First-principles data

With DFT-r2SCAN, we obtain for Sr4CrFeO6 (C2/m) (+1.6% uniaxial strain along [001], other dimensions held) a maximum local spin moment of 3.511 Bohr magnetons, an energy difference ΔE with respect to the unstrained lattice of 1.761 meV atom⁻¹ and an axial stress under uniaxial loading (tensile positive) of 2.605 GPa. With HSE06+D3, we obtain for monoclinic C2H6Hg2O6Te2 (C2/c) (under 6 GPa) a volume per atom of 10.4 Å³ per atom.